## VRh on diamond(111)
r2SCAN with HSE06 band edges results
remark: this method failed its lab check
electron barrier: 3.88 eV
hole barrier: 1.42 eV

## Re(0001)/β-gallia-type Ga2O3(010) interface
r2SCAN+rVV10 results
remark: this method failed a lab check: a work of adhesion's change between two substrates
work of separation: 2.40 J/m²
work of adhesion (at most twice the metal's surface energy): 2.40 J/m²
contact angle: 105 degrees

## In0.625Ga0.375As0.9375P0.0625/InGaAs (In fraction 0.375) heterojunction, (001) orientation, at the in-plane lattice constant of InP
HSE06 + SOC results
electron barrier from the first layer into the second: 0.053 eV
hole barrier from the first layer into the second: -0.046 eV
calculated first layer's gap: 0.595 eV
calculated second layer's gap: 0.602 eV

## Ta(110) deposited on TiW(110) [bcc (110)]
r2SCAN+rVV10 results
work of separation: 5.70 J/m²
shortest distance across: 2.80 Å
contact potential: 0.45 eV